Computed values

compound, case, theory, remark, result
reaction of HF with SiF(NH2)3 in water to give NH3 and SiF2(NH2)2, "undissociated solutes at 1 mol L⁻¹ in pure water, no explicit solvent molecules", ωB97M-V/C-PCM//B3LYP-D4, checked against only a few measurements, Gibbs free energy of reaction at 25 °C -86.8 kJ/mol
the aqueous reaction CH3C(O)OOH + SiH(OH)2(SiH3) → CH3COOH + Si(OH)3(SiH3), "undissociated molecules at 1 mol/L in pure water, no explicit solvent", PBE0-D3(BJ)/SMD//B3LYP-D4, checked against only a few measurements, Gibbs free energy of reaction at 25 °C -443.6 kJ/mol
aqueous-phase reaction of Y(OH)2(OYF2(H2O))(H2O) with H2O2 to give YF2(OOH)(H2O) and Y(OH)3(H2O), "undissociated solutes at 1 mol L⁻¹ in pure water, no explicit solvent molecules", DLPNO-CCSD(T)/CBS//B3LYP-D4 plus ωB97M-V/SMD solvation, checked against only a few measurements, Gibbs free energy of reaction at 25 °C 18.5 kJ/mol
the aqueous reaction H2O + Si(OH)3(CH2OH) → CH3OH + Si(OH)4, "undissociated molecules at 1 mol/L in pure water, no explicit solvent", PBE0-D3(BJ)/SMD//B3LYP-D4, checked against only a few measurements, Gibbs free energy of reaction at 25 °C -114.0 kJ/mol
reaction of H2O2 with GeF3(SnH3) in water to give H2O and GeF3(OSnH3), "undissociated solutes at 1 mol L⁻¹ in pure water, no explicit solvent molecules", PBE0-D3(BJ)/SMD//B3LYP-D4, checked against only a few measurements, Gibbs free energy of reaction at 25 °C -307.5 kJ/mol
aqueous HCl + Sn(OH)2(CH3)(OSn(OH)3) reaction that gives Sn(OH)3(CH3) + SnCl(OH)3, "undissociated solutes at 1 mol L⁻¹ in pure water, no explicit solvent molecules", ωB97M-V/SMD//B3LYP-D4, checked against only a few measurements, Gibbs free energy of reaction at 25 °C -60.9 kJ/mol; reaction electronic energy -46.4 kJ/mol
the aqueous reaction Si(OH)3(NH2) + H2O → NH3 + Si(OH)4, "undissociated molecules at 1 mol/L in pure water, no explicit solvent", r2SCAN-D4/SMD//B3LYP-D4, checked against only a few measurements, Gibbs free energy of reaction at 25 °C -47.3 kJ/mol
aqueous reaction H3PO4 + H4O7Si4 (SMILES O[Si]12O[SiH]3O[SiH](O[SiH](O3)O1)O2) → H2O + H5O10PSi4 (SMILES O=P(O)(O)O[Si]12O[SiH]3O[SiH](O[SiH](O3)O1)O2), "undissociated solutes at 1 mol L⁻¹ in pure water, no explicit solvent molecules", ωB97M-V/SMD//B3LYP-D4, checked against only a few measurements, Gibbs free energy of reaction at 25 °C 18.0 kJ/mol; reaction electronic energy 2.0 kJ/mol